Computed values

1. Pd3Au5 [Cmmm]: DFT-r2SCAN DOS within ~0.4 eV of E_F 0.521 states/eV per atom
2. MnMo11Ru4C8N8 [P3m1]: DFT-HSE06 DOS within ~0.4 eV of E_F 0.385 states/eV per atom
3. Sc5S7 [C2/m], O replacing S (O_S) (site 4 of 4), site fraction 1/21: r²SCAN+D3(BJ)-ATM DOS within ~0.4 eV of E_F 0.233 states/eV per atom
4. perovskite LiNiH3: BEEF-vdW DOS within ~0.4 eV of E_F 0.166 states/eV per atom